DFT results

- ordered AlTe0.5Se0.5 (R3m, rhombohedral): r²SCAN+D3(BJ) theoretical minimum direct band gap 1.848 eV
- hexagonal-diamond germanium (P63/mmc, hexagonal), at 4.5 GPa: r2SCAN meta-GGA theoretical minimum direct band gap 0.252 eV